DFT results

Formula & System & Method & Remark & Bader charge of C (ground state) [e] & Bader charge of C (with the core hole, counting its charge) [e] & Adsorbate's gain of Bader electrons with the core hole (which overstates the charge transfer) & Range of the initial-state C 1s shifts over the like atoms (highest less lowest) [eV] \\
\hline
amorphous SiO2 surface at a coverage of 4.1 OH per nm² & C atom (in C8H11O2Si; bonded to 3 H and O; one of 2 alike) of the adsorbed product of the step O-H* + SiPh(OMe)3 → O-SiPh(OMe)2* + MeOH, surface concentration Γ = 0.69 nm⁻² & r²SCAN on r²SCAN+rVV10 geometries & one small patch, and a learned potential made the glass; the surface is metastable, as it has a lower form; the product may have lower forms & 0.51 & -0.55 & 0.05 & 0.06 \\